First-principles data

Formula & System & Theory & Remark & Result \\
\hline
cation-deficient wurtzite ZnO with 2.08% of cation sites vacant to compensate La on 4.17% of cation sites & stress-free, one quasi-random Zn45La2O48 cell, single domain & r2SCAN+rVV10 & this method missed its lab check & d$_{33}$ 13.9 pm/V; d$_{31}$ -6.4 pm/V; d$_{15}$ -13.4 pm/V; effective piezoelectric coefficient d33,f of a clamped film along c 7.49 pm/V \\
reaction SiH2SiH2* → 2 SiH2* on Si-terminated C49-TiSi2(021) (axes a < c < b) & - & RPBE//rev-vdW-DF2 & the saddle has no imaginary mode on a rigid slab; an earlier saddle may be higher & intrinsic activation energy of the surface step, from the adsorbed reactant 0.80 eV \\
aluminum-doped wurtzite Ga$_{0.75}$Sc$_{0.25}$N (16.7% of cation sites) & stress-free, one quasi-random Ga28Sc12Al8N48 cell & LDA & not checked against measurements & longitudinal acoustic velocity along c (open circuit) 7.56 km/s \\
amorphous In-Ga-Zn-O (In:Ga:Zn = 2:2:1) & O atom (bonded to 2 In and 1 Ga; 1.88 Å from the defect) at interstitial H (charge -1; as a hydroxyl; nearest metals Zn at 2.5 Å, In at 2.7 Å, In at 2.8 Å, Ga at 2.9 Å and Zn at 2.9 Å) & HSE06 on r2SCAN geometries & such values missed their lab check; a learned potential made the glass; it may ionize in a larger cell; metals trap two of the electrons, and in HSE06 such forms are almost never as stable as charge +1; includes a lasting rearrangement of the glass; the sign means little, as η is near 1 & electric quadrupole coupling constant C_Q of the O-17 nucleus -4.23 MHz \\
Si-rich antiphase boundary on (1 1 1) with displacement vector 1/2[1 0 0] in fluorite CoSi2 & - & PBEsol & not checked against measurements & antiphase boundary (APB) energy in equilibrium with elemental Si 0.342 J/m2 \\
the reaction Al(CH3)2Cl* + TiF4* → Al(CH3)2ClF* + TiF3* on Al-terminated γ-TiAl(110) & - & harmonic transition-state theory on rev-vdW-DF2 & this method missed its lab check on barriers; a much lower path may exist & log10 of the forward rate constant in site⁻¹ s⁻¹ at 200 °C and unit coverages -3.2; log10 of the forward rate constant in site⁻¹ s⁻¹ at 300 °C and unit coverages -0.1; log10 of the forward rate constant in site⁻¹ s⁻¹ at 400 °C and unit coverages 2.1; log₁₀(k_−1/s⁻¹), reverse step, per site with θ = 1 for each reacting adsorbate, T = 300 °C 2.6 \\
amorphous indium gallium oxide with an atomic In:Ga ratio of 1:1 & O atom (bonded to 2 In and 1 Ga; 2.73 Å from the defect) at interstitial H (charge +1; as a hydroxyl; nearest metals In at 2.7 Å, In at 2.7 Å, Ga at 2.8 Å, In at 2.8 Å and In at 2.9 Å) & r2SCAN & not checked against measurements; a learned potential made the glass; includes a lasting rearrangement of the glass; without the cell's charged background, about 0.2 eV higher per unit of positive charge; with the core hole its sign may differ & O 1s binding energy shift in the initial-state approximation, relative to the O mean in the pristine film 0.01 eV; ΔE$_B$(O 1s, initial state) with respect to the same site in the defect-free cell 0.15 eV \\
alpha-quartz silicon dioxide & C–Sn defect pair ($\mathrm{C_{Si}}$–$\mathrm{Sn_{Si}}$), charge 0, atom: C with 4 O at 1.39 to 1.40 Å, part of the defect & PBEsol ΔSCF on r2SCAN geometries & such values missed their lab check & C 1s core-level binding energy shift relative to substitutional C on the Si site in charge state 0 -0.36 eV \\
amorphous In-Ga-Zn oxide (In:Ga:Zn = 1:1:2) & Ga atom (neighbours O at 1.81, 1.82 and 1.85 Å; nearest metal Zn at 3.08 Å; 2.2 Å from the defect) at an O vacancy (charge +1; the missing O was bonded to 2 Ga and 1 Zn; nearest metals Ga at 1.7 Å, Ga at 2.2 Å, Ga at 3.1 Å, Zn at 3.3 Å and Zn at 3.4 Å) & r2SCAN & not checked against measurements; a learned potential made the glass; this method's Ga and In couplings were 30 to 70% too small in two measured radicals; the isotropic part lacks core polarization; this form is never the stable one in HSE06 & ⁶⁹Ga isotropic hyperfine coupling constant 630 MHz; smallest-magnitude principal value of the ⁶⁹Ga hyperfine tensor 592 MHz; ⁶⁹Ga hyperfine principal value (intermediate in magnitude) 594 MHz; largest-magnitude principal value of the ⁶⁹Ga hyperfine tensor 704 MHz \\
Ru_3 on clean β-Si$_3$N$_4$(0001) & unreacted with the surface & rev-vdW-DF2 & the same calculation in r2SCAN+rVV10 missed its lab check; an atom lies within the surface; the surface is metastable, as it has a lower form & energy of the heaped or upright form less the flat-lying form 1.66 eV \\
gaseous SiMe2F2⁺ & doublet, cation of: difluorodimethylsilane & ωB97X-D3(BJ) & - & ZPVE 2.106 eV \\
amorphous In-Ga-Zn oxide (In:Ga:Zn = 2:1:1) & In atom (bonded to 4 O; to 5 O without the defect; 2.63 Å from the defect) at an O vacancy (charge 0; the missing O was bonded to 3 In and 1 Ga; nearest metals In at 1.8 Å, Ga at 1.9 Å, In at 2.6 Å, In at 3.4 Å and In at 3.6 Å) & LAK on r2SCAN geometries & such values missed their lab check, which had only other elements; a learned potential made the glass & quadrupole coupling constant C_Q of ¹¹⁵In 334 MHz \\